DFT results

GFN1-xTB (tight binding) run on Zr4PSe5 (C2/m, #12), under biaxial strain of +2.4% in the (001) plane, other dimensions fixed finished: D(E) averaged from about 0.2 eV below to about 0.2 eV above E_F = 3.951 states/eV per atom, E_strained − E_unstrained = 12.28 meV/atom, ⟨σ_∥⟩ (tension positive) = 2.973 GPa
r2SCAN meta-GGA run on Fe6Sc2N (P4/mmm), on the lattice of Fe6Ga2N finished: net magnetic moment μ = 1.3 Bohr magnetons per atom
mBEEF run on Sc2AuIn (P4/mmm, #123) finished: D(E) averaged from about 0.2 eV below to about 0.2 eV above E_F = 0.578 states/eV per atom, average Fermi velocity = 4.531 10⁵ m/s
HSE06 hybrid DFT run on LaInS2 (R-3m, #166), under biaxial strain of -3% in the (0001) plane finished: computed energy gap = 2.1 eV
r2SCAN meta-GGA run on AlNi (C2/m, #12), under biaxial strain of +1.5% in the (001) plane finished: distance from nickel to the furthest atom in its first coordination sphere = 2.830 Å, ε_zz (z normal to the (001) plane) = -0.896 %
HISS+SOC run on CaTl2Se2O8 (R-3m) finished: lowest Γ-point phonon frequency excluding acoustic modes (imaginary reported as negative) = -36.29 cm⁻¹
rVV10 run on C22H8S6 (P-1, #2), P = 1 GPa (remark: without LO-TO splitting) finished: top zone-centre optical mode = 3129 cm⁻¹
r2SCAN meta-GGA run on Co2AgNi5 (P2, #3), under biaxial strain of -0.75% in the (001) plane finished: net magnetic moment μ = 0.9 Bohr magnetons per atom
r2SCAN+rVV10 run on Co2NiCu2Al5 (Cm, #8) finished: D(E) averaged from about 0.2 eV below to about 0.2 eV above E_F = 0.504 states/eV per atom
r2SCAN meta-GGA run on CeNF (R-3m, #166) finished: directionally averaged hole effective mass (harmonic mean) = 1.472 m0, G_Hill = 63.00 GPa, modulus of elasticity (Hill average) = 163.7 GPa, second-order elastic constant C11 = 222.7 GPa, second-order elastic constant C12 = 99.31 GPa
r2SCAN meta-GGA run on Fe2P-type Pt2Ge finished: length of lattice vector a = 6.728 Å, mass density = 16.56 g/cc, mean nearest-neighbour distance = 2.482 Å; vs measured: a = 6.683, c = 3.527 Å (Fe2P type)
SCAN run on HfTe (P-6m2, #187) finished: formation enthalpy = -0.7 eV per atom